DFT results

formula, system, theory, remark, "E_onset (O K-edge, σ = 0.25 Mb) [eV]", intensity-weighted mean energy of the O K-edge absorption (528–548 eV) [eV], 1st peak energy in O K-XANES (of 5 peaks) [eV], energy position of oxygen K-edge XANES peak 2 of 5 [eV], O K-edge absorption peak energy (3rd of 5 peaks) [eV], 4th peak energy in O K-XANES (of 5 peaks) [eV]
amorphous InGaZnO4, "O atom (neighbours Zn at 2.02 Å (which has 4 O), In at 2.13 Å (5 O), In at 2.14 Å (6 O), In at 2.27 Å (6 O)), pristine structure from quench run 2, 1 eV line broadening, absolute energy scale set by the measured peak of ZnO", r2SCAN with half a core hole, such values missed their lab check; a learned potential made the glass, 531.67, 538.45, 533.4, 535.2, 537.3, 542.1